Simulation summary

formula & theory & d(Zn-Cl) to the leaving ligand in the reactant [Å] & Wiberg-Mayer bond order to the leaving group (total) & relaxed force constant of the dissociating bond [N/m] & net Bader charge on the leaving group in the reactant [e] & electronic dissociation energy to unrelaxed fragments [kJ mol⁻¹] \\
\hline
gas-phase reaction ZnCl(OEt) → Zn(OEt) + Cl & PBE0-D3(BJ) & 2.067 & 0.52 & 267 & -0.57 & 442 \\
gas-phase reaction ZnCl(NH2) → Zn(NH2) + Cl & PBE0-D3(BJ) & 2.074 & 0.48 & 261 & -0.59 & 452 \\